rev-vdW-DF2 predicts that H2O/Mo3Si(110) (Si-terminated) (remark: this method missed its lab check on binding energies) has a harmonic free energy of adsorption at 10 Pa and 200 °C of 0.53 eV, a harmonic free energy of adsorption at 10 Pa and 300 °C of 0.75 eV and a harmonic free energy of adsorption at 10 Pa and 400 °C of 0.96 eV.

transition-state theory on rev-vdW-DF2//r²SCAN+rVV10 predicts that the reaction [C4H8O]H* + Ru(EtCp)2 → [C4H8O]Ru(EtCp)* + EtCpH (Ru(EtCp)2 = bis(ethylcyclopentadienyl)ruthenium) at a full inhibitor layer of butanal (bound by butanal + H* → C4H9O*; 3.0 per nm²) on hydroxylated m-ZrO2(-111) surface (4.5 bridging OH/nm²) (10 Pa gas pressure, 1.33 nm² cell) (remark: not checked against measurements; from a constrained structure, not a true saddle; the separated products may be too high; with estimated vibrations) has a log10 of net reaction events per site per second at 150 °C, disregarding competing reactions of -19.3, a log10 of net reaction events per site per second at 250 °C, disregarding competing reactions of -16.0 and a log10 of net reaction events per site per second at 350 °C, disregarding competing reactions of -13.7.

DD-PBE0 predicts that V_O in a-In-Zn-O (In:Zn = 5:1) (remark: a learned potential made the glass; not checked against measurements; some of its traps are shallow in r2SCAN, and may ionise in a larger cell) has a SD over samples of the (+2/0) charge-transition level between the most stable sites of each charge of 0.14 eV.

PBEsol + transition-state theory with r²SCAN vibrations gives NiSi (Pnma) (Si excess of 0.2 at.%) (remark: the same calculation in r2SCAN missed its lab check on diffusion in compounds; a lower path may exist) a diffusion activation energy Q of Ni along [010] for net transport, not tracer diffusion, at 300 °C of 2.05 eV, a log10 D_Ni (cm²/s) at 100 °C, ∥ b, net transport, not tracer of -31.1, a log10 D_Ni (cm²/s) at 300 °C, ∥ b, net transport, not tracer of -21.4 and a log10 D_Ni (cm²/s) at 400 °C, ∥ b, net transport, not tracer of -18.8.

HSE06 on r²SCAN geometries gives an O atom (bonded to 4 In at 2.00 to 2.62 Å) in In-Ga-Zn oxide (amorphous, 2:2:1 metal atomic ratio) (defect-free quenched configuration #4) (remark: such values missed their lab check; a learned potential made the glass) a nuclear quadrupole coupling constant C_Q of ¹⁷O of 4.58 MHz.

HSE06-D3(BJ)//r²SCAN+rVV10 gives the reaction MoCl4* + H2 → MoHCl3* + HCl on methylated amorphous SiO2 model of SiOCH (2.8 × 10¹⁴ Si-CH3/cm², 1.4 × 10¹⁴ OH/cm²) following chemisorption by O-H* + MoCl5 → O-MoCl4* + HCl (A = 1.45 nm² per cell) (remark: not checked against measurements; from a constrained structure, not a true saddle; one patch of a glass that a learned potential made; the reference surface relaxed to a lower form; the slab may have a lower form) an Ea from the adsorbed state of 0.61 eV and an energy of the transition state with respect to the separated reactants of 0.56 eV.

optB88-vdW//rev-vdW-DF2 predicts that SiH3* on Ru(0001) (in-plane cell area 1.02 nm²) (remark: a forced packing, past saturation) has an average formation energy per adsorbate with respect to SiH4 and H2 gases, 7.9 adsorbates/nm² of -1.45 eV.

r²SCAN+rVV10 gives Al_4 cluster on 1L-MoS2 (lowest-energy flat-lying configuration) a smallest Al-Al separation within the cluster of 2.61 Å, a shortest distance to a surface S atom of 2.43 Å, a Bader charge transfer from the cluster to the support (positive when the cluster loses electrons) of 1.57 e, a net Hirshfeld spin moment of the cluster of 0.0 μ_B and an energy to detach the cluster from the support with its shape held frozen (positive if bound) of 2.39 eV.

DFT-r2SCAN predicts that P2Rh3 (P-4m2) (r2SCAN lattice parameters and atomic positions) (remark: the lattice has imaginary phonons at 295 K in one or more functionals) has a ballistic conductance per unit area across the (001) plane of 0.537 ×10¹⁵ S/m², a ballistic conductance per unit area across the (100) plane of 0.484 ×10¹⁵ S/m², a ballistic conductance per unit area across the (110) plane of 0.464 ×10¹⁵ S/m², a ballistic conductance per unit area across the (101) plane of 0.477 ×10¹⁵ S/m² and a ballistic conductance per unit area across the (111) plane of 0.466 ×10¹⁵ S/m².

transition-state theory on PBEsol with r²SCAN+rVV10's prefactor gives a lone Cu adatom on a single pseudomorphic Cu layer supported on Mo(110) (remark: not checked against measurements; it's partly embedded in the top layer; the added element's arrangement is assumed; the prefactor is assumed, and may be tenfold off; only a scale, as the barrier is under 3 kT) an adatom-surface atom exchange rate per path at 400 °C of 4.3e+11 s⁻¹.

r²SCAN + spin-orbit coupling predicts that C15 Cr2Ta (r2SCAN lattice parameters and atomic positions) has a ρ₀ × λ, isotropic constant electron mean free path of 10.4 ×10⁻¹⁶ Ω m².

ωB97X-D3(BJ) gives gaseous NbH2⁺ (quintet, rearranged, cation of: niobium dihydride) a zero-point energy EZP of 0.359 eV.